[B3LYP-D4/C-PCM] fourth transition state in the aqueous cleavage of the Sc-O bond of Sc(OH)2(H2O)-OSi(OH)3 (a cluster model of a silicate of Sc) by H2O2 (keeping its O-O bond), 3 further explicit waters, etchant at 1 mol/L, a path on which the metal first binds the new group; at this point: Sc-O breaks: scandium–oxygen separation along the bond to the leaving group = 3.005 Å, imaginary frequency (absolute value) = 59 1/cm
[B3LYP-D4/C-PCM] first intermediate on the O–O-bond-retaining H2O2 route for aqueous cleavage of the Sc–O bond of ScF2(H2O)–OSc(OH)2(H2O) (cluster model of Sc2O3), 3 further explicit waters, etchant at 1 mol/L, a path on which the metal first binds the new group; at this point: with the bond whole and a new group other than water on the metal: scandium–oxygen separation along the bond to the leaving group = 2.090 Å